Crystal & Symmetry & Case & Method & Ionization potential [eV] \\
\hline
Na2CdSiSe4(100) slab & I-42m, no. 121 & slab thickness = 11.2 Å & HSE06 & 6.47 \\
CsRbCd2P2 & P-3m1 & (11-20) surface, 6.6 Å film & mBEEF & 3.87 \\